Computed values

rhombohedral AuAlTe2 in R-3m, #166
functional: PET-OMAD-S (machine-learned potential)
lowest optical phonon at the zone centre (negative if imaginary): 51.10 cm⁻¹

In2STe2, atomically thin sheet
functional: PBE+D3(BJ)
lowest optical phonon at the zone centre (negative if imaginary): 14.75 cm⁻¹

SMoO6 in P4212
functional: MACE-MPA-0 (machine-learned potential)
lowest optical phonon at the zone centre (negative if imaginary): -548.6 cm⁻¹

tetragonal Sr2PtO2S2 in I4/mmm, #139
functional: MACE-MPA-0 (machine-learned potential)
lowest optical phonon at the zone centre (negative if imaginary): -228.8 cm⁻¹